Calculated properties

Nb2PdS6 [C2/m, no. 12] | r2SCAN+rVV10 | bulk modulus: 46 GPa
Ac3Cu2CmO8 [P4mm] | r2SCAN+U | mean Bader charge (Cu): 0.99 e | mean Bader charge (Ac): 2.23 e | mean Bader charge (Cm): 2.13 e | mean Bader charge (O): -1.35 e
MgRh2Zn2 [P4/mbm, no. 127] | DFT-r2SCAN | states at the Fermi level per eV per atom of its element (Rh 4d): 0.37 | states at the Fermi level per eV per atom of its element (Zn 3d): 0.007
La3Te4O10Cl5 [P-1, no. 2] | DFT-r2SCAN | energy above hull: 0.0 meV/atom | cohesive energy: 4.61 eV/atom | density: 4.84 g/cm³ | formation energy with spin-orbit coupling: -2.069 eV/atom
La2CoCu3As4 [P-4m2, no. 115] | DFT-r2SCAN | band centre from the Fermi level (filled shells, Cu 3d): -3.78 eV | electrons per atom (filled shells, As 4s): 1.6 | band centre from the Fermi level (filled shells, As 4s): -11.68 eV | electrons per atom (filled shells, As 4p): 3.8 | band centre from the Fermi level (filled shells, As 4p): -4.06 eV
SrGa2Ge [Pnma, no. 62] | DFT-r2SCAN | volume: 23 Å³/atom
La3GaP [C2/m, no. 12] | r2SCAN+rVV10 | mean Bader charge (La): 1.12 e | mean Bader charge (Ga): -1.51 e | mean Bader charge (P): -1.85 e
W5RuPt4 [P4/mmm, no. 123] | DFT-r2SCAN | states at Fermi level with spin-orbit coupling: 0.56 per eV per atom | cohesive energy with spin-orbit coupling: 6.60 eV/atom
Zr2FeNi3 [R-3m, no. 166] | r2SCAN + spin-orbit coupling | magnetic anisotropy constant: -1.20 MJ/m³ | magnetic anisotropy energy: -0.64 meV per magnetic atom | spin magnetisation: 0.34 T
LaSc2Cu2Ga2 [R-3m, no. 166] | DFT-r2SCAN | field gradient Vzz (Ga): 1.75 ×10²¹ V/m² | field gradient's asymmetry (Ga): 0.00 | quadrupole coupling size (Ga): 7.25 MHz | highest NQR line (Ga): 3.62 MHz
CaZr2Ir2 [I4/mmm, no. 139] | DFT-r2SCAN | unscreened plasma energy of free electrons: 3.84 eV | least unscreened plasma energy over polarisations: 3.31 eV | lowest plasmon: 13.20 eV | sunlight absorbed by an opaque piece: 52 % | daylight through a 10 nm film: 33 % | width of hyperbolic range: 0.00 eV
KMnCl3 [Pnma] | r2SCAN+U | field gradient Vzz (K): -0.88 ×10²¹ V/m² | field gradient's asymmetry (K): 0.96 | quadrupole coupling size (K): 1.28 MHz | highest NQR line (K): 0.732 MHz | field gradient Vzz (Mn): -2.63 ×10²¹ V/m² | field gradient's asymmetry (Mn): 0.78